crystal  symmetry  system  functional  remark  result
RuNi₃Al₄  P4/mmm  -  PET-OMat-S (machine-learned potential)  -  Hill-averaged shear modulus GH 82.07 GPa; Young's modulus (Voigt–Reuss–Hill average) 211.1 GPa; elastic stiffness constant C11 224.7 GPa; elastic stiffness constant C12 132.0 GPa; elastic stiffness constant C13 130.1 GPa; elastic stiffness constant C33 246.9 GPa
PdSe₂  -  (112̄0)-oriented film, t ≈ 8 Å, outermost Pd atoms replaced with Pt  SOGGA  -  computed Eg 0.00 eV
HfU₃N₄  Pm3̄m  -  DFT-PBEsol  -  incompressibility 254 GPa
HgZn₃Se₃Te  P3m1  neutral missing selenium atom (site 3 of 3), periodic cell with 32 atoms  DFT-r2SCAN  -  mean radial displacement of the defect's first coordination shell (positive outward) -0.161 Å; largest displacement magnitude among host-lattice atoms 0.969 Å
TiGaO3  R3c  -  rMS-RPBEl  doubtful: it includes the strain energy of another functional's geometry  mixing energy relative to Ga₂O₃ and Ti₂O₃ in the R3̄c structure 103.5 meV atom⁻¹
Ag₃Te  P6₃/mmc  (0001) facet, 9.5 Å thick  DFT-PBEsol  -  WF 4.32 eV
CsCaInBr6  P312  (11-20) surface, 14.4 Å film  mBEEF  -  ionization potential 7.15 eV
In₂MnHfTiS₆  C2  -  mBEEF  doubtful: it includes the strain energy of another functional's geometry  mixing energy relative to In₂MnHf₂S₆ and In₂MnTi₂S₆ in the C2/m structure 2.967 meV atom⁻¹
YGaF₆  Fm3̄m  neutral missing fluorine atom, 32-atom supercell, elemental reference states  vdW-DF2  doubtful: it includes the strain energy of another functional's geometry  defect formation enthalpy ΔHf 5.88 eV
Mg₂PbMnO₆  R3  tantalum substitutional on lead, 1 of 4 replaced  DFT-r2SCAN  -  total magnetization of the cell 13 μB; largest on-site spin moment 2.928 μB
ordered Sc₃In₀.₂₅Al₀.₇₅  P4/mmm  germanium substitutional on aluminum (site 2 of 2), 1 of 6 replaced  DFT-PBEsol  -  ΔE_sub -0.72 eV
Ca₂MgHg₃O₆  C2/m  -  DFT-r2SCAN  -  mean high-frequency relative permittivity 4.188; static refractive index n(0) averaged over directions 2.046